DFT results

According to DFT (PBEsol), the (101̄0) MgCdZnTe₃ surface (P6₃mc, No. 186) (11.6 Å film) has an ionization potential of 5.3 eV.
According to DFT (PBE), the (110) 3C-SiC surface (15.4 Å film, hydrogen-capped) has an ionization potential of 5.1 eV.
According to WC, the neutral S vacancy (site 1 of 3) in a sheet of ordered BiSbSe₀.₅S₁.₅Te (20-atom cell) (remark: doubtful) has an ionization potential of 5.0 eV.
According to DFT-LDA, the (11-20) surface of Pb2SSe (R-3m) (8.5 Å film) has an ionization potential of 4.9 eV.
At the HSE06@PBE level, the (0001) surface of hexagonal LaCl3 (P63/m) (4.4 Å film) shows an ionization potential of 9.2 eV.
According to PBE+D3(BJ), the (100) ordered Ge₀.₅Si₀.₅O₂ surface (Pmn2₁, No. 31) (8.4 Å film) has an ionization potential of 6.8 eV.
At the HSE06 hybrid DFT level, a neutral Mg vacancy in a sheet of CaMg2I6 (27-atom cell) (remark: doubtful) shows an ionization potential of 6.6 eV.
According to DFT-LDA, the (010) surface of In3PAs2 (Imm2) (19.0 Å film) has an ionization potential of 5.1 eV.
At the PBEsol+D3(BJ)-ATM level, the (112̄0) ordered Ga₀.₂Al₀.₈P₀.₂As₀.₈ surface (R3m, No. 160) (8.0 Å film) shows an ionization potential of 5.3 eV.
According to DFT (PBE), the (112̄0) LiGaSe₂ surface (R3m, No. 160) (6.1 Å film) has an ionization potential of 5.8 eV.
At the HSE06@PBE level, the (110) surface of cubic diamond (C) (3.8 Å film, hydrogen-capped) shows an ionization potential of 4.5 eV.
At the r2SCAN+rVV10 level, the (112̄0) ordered Mg₀.₅Zn₀.₅Te surface (P3m1, No. 156) (4.5 Å film) shows an ionization potential of 6.1 eV.